r²SCAN predicts that Mg2Pd5Cu (Pbam) has a magnitude of e²qQ/h at the Cu site of 2.60 MHz and a highest Cu NQR frequency of 1.49 MHz. r²SCAN predicts that rhombohedral Ga$_4$PdIr$_2$Sr (R$\bar{3}$m, no. 166) has a magnitude of e²qQ/h at the Pd site of 10.1 MHz and a highest Pd NQR frequency of 3.03 MHz. r²SCAN predicts that BaCa6Mg (R-3m) has a magnitude of e²qQ/h at the Mg site of 3.31 MHz and a highest Mg NQR frequency of 0.994 MHz. r²SCAN+rVV10 gives K2CuMnSe4 (Fddd) a magnitude of e²qQ/h at the Cu site of 1.94 MHz, a highest Cu NQR frequency of 0.973 MHz, a V$_{zz}$ at the Mn nucleus of 0.53 ×10²¹ V/m², a η$_Q$(Mn) of 0.02, a magnitude of e²qQ/h at the Mn site of 4.25 MHz and a highest Mn NQR frequency of 1.27 MHz. r²SCAN predicts that tetragonal Sb$_2$O$_9$S$_2$ (P4$_1$2$_1$2, no. 92) has a magnitude of e²qQ/h at the S site of 3.95 MHz and a highest S NQR frequency of 2.09 MHz. r²SCAN+U gives tetragonal Cu$_2$BiRbF$_8$ (I422, no. 97) a magnitude of e²qQ/h at the Bi site of 27.4 MHz, a highest Bi NQR frequency of 4.57 MHz, a V$_{zz}$ at the Cu nucleus of -16.0 ×10²¹ V/m², a η$_Q$(Cu) of 0.06, a magnitude of e²qQ/h at the Cu site of 84.9 MHz and a highest Cu NQR frequency of 42.5 MHz. r²SCAN+rVV10 gives orthorhombic C$_8$H$_{18}$BrLiN$_2$O$_4$ (Fdd2, no. 43) a magnitude of e²qQ/h at the N site of 1.67 MHz, a highest N NQR frequency of 1.27 MHz, a V$_{zz}$ at the Br nucleus of -1.47 ×10²¹ V/m², a η$_Q$(Br) of 0.37, a magnitude of e²qQ/h at the Br site of 10.9 MHz and a highest Br NQR frequency of 5.60 MHz. r²SCAN predicts that Mg2ScPN4 (Pmn21) has a magnitude of e²qQ/h at the Sc site of 21.4 MHz, a highest Sc NQR frequency of 4.17 MHz, a V$_{zz}$ at the P nucleus of 0.54 ×10²¹ V/m² and a η$_Q$(P) of 0.72. r²SCAN gives tetragonal InSr$_4$O$_5$ (I4, no. 79) a magnitude of e²qQ/h at the In site of 190 MHz and a highest In NQR frequency of 31.6 MHz. r²SCAN+rVV10 gives orthorhombic U$_2$Cs$_5$S$_4$ICl$_8$ (Immm, no. 71) a magnitude of e²qQ/h at the I site of 11.3 MHz and a highest I NQR frequency of 3.28 MHz. r²SCAN predicts that triclinic Ga$_2$Au$_8$Mg (P$\bar{1}$, no. 2) has a magnitude of e²qQ/h at the Ga site of 10.2 MHz and a highest Ga NQR frequency of 5.52 MHz. r²SCAN+rVV10 gives monoclinic LaKSiS$_4$ (P2$_1$, no. 4) a magnitude of e²qQ/h at the La site of 38.8 MHz, a highest La NQR frequency of 7.60 MHz, a V$_{zz}$ at the Si nucleus of -1.18 ×10²¹ V/m² and a η$_Q$(Si) of 0.49. r²SCAN+rVV10 predicts that Li3Ba2MgBi4 (P-4m2) has a magnitude of e²qQ/h at the Mg site of 0.713 MHz and a highest Mg NQR frequency of 0.214 MHz. r²SCAN+U+rVV10 predicts that MnIrBr6 (P-31m) has a magnitude of e²qQ/h at the Br site of 282 MHz and a highest Br NQR frequency of 156 MHz. r²SCAN+U+rVV10 predicts that triclinic Cr$_2$CaF$_{12}$ (P$\bar{1}$, no. 2) has a magnitude of e²qQ/h at the Cr site of 36.9 MHz and a highest Cr NQR frequency of 19.7 MHz. r²SCAN+rVV10 gives triclinic LiKI$_2$Br$_6$ (P1, no. 1) a magnitude of e²qQ/h at the Li site of 0.089 MHz and a highest Li NQR frequency of 0.046 MHz. r²SCAN+rVV10 predicts that RbScGeS3 (P21/m) has a magnitude of e²qQ/h at the Sc site of 1.28 MHz, a highest Sc NQR frequency of 0.249 MHz, a V$_{zz}$ at the Ge nucleus of -9.48 ×10²¹ V/m², a η$_Q$(Ge) of 0.24, a magnitude of e²qQ/h at the Ge site of 44.9 MHz and a highest Ge NQR frequency of 7.46 MHz. r²SCAN gives tetragonal TcThAsN (P4/nmm, no. 129) a magnitude of e²qQ/h at the Tc site of 10.1 MHz, a highest Tc NQR frequency of 1.68 MHz, a V$_{zz}$ at the As nucleus of -5.40 ×10²¹ V/m², a η$_Q$(As) of 0.00, a magnitude of e²qQ/h at the As site of 40.6 MHz and a highest As NQR frequency of 20.3 MHz. r²SCAN+rVV10 gives cubic ReCs$_2$I$_6$ (Fm$\bar{3}$m, no. 225) a magnitude of e²qQ/h at the I site of 813 MHz and a highest I NQR frequency of 244 MHz. r²SCAN predicts that rhombohedral Nb$_3$Ti$_3$Si$_2$ (R32, no. 155) has a magnitude of e²qQ/h at the Nb site of 115 MHz, a highest Nb NQR frequency of 19.2 MHz, a V$_{zz}$ at the Si nucleus of 0.14 ×10²¹ V/m² and a η$_Q$(Si) of 0.00. r²SCAN+rVV10 gives monoclinic C$_8$H$_{16}$N$_2$O$_2$ (P2$_1$/c, no. 14) a magnitude of e²qQ/h at the N site of 4.51 MHz and a highest N NQR frequency of 4.45 MHz. r²SCAN predicts that tetragonal RhNi$_2$ScB (P4/mmm, no. 123) has a magnitude of e²qQ/h at the B site of 0.063 MHz and a highest B NQR frequency of 0.031 MHz. r²SCAN+rVV10 predicts that tetragonal NbCs$_2$Cl$_5$F (I4mm, no. 107) has a magnitude of e²qQ/h at the Nb site of 39.8 MHz, a highest Nb NQR frequency of 6.64 MHz, a V$_{zz}$ at the F nucleus of 2.45 ×10²¹ V/m² and a η$_Q$(F) of 0.00. r²SCAN predicts that tetragonal Ru$_2$CaAsP (I4mm, no. 107) has a magnitude of e²qQ/h at the Ru site of 27.7 MHz, a highest Ru NQR frequency of 7.45 MHz, a V$_{zz}$ at the As nucleus of 6.58 ×10²¹ V/m², a η$_Q$(As) of 0.00, a magnitude of e²qQ/h at the As site of 49.5 MHz and a highest As NQR frequency of 24.7 MHz.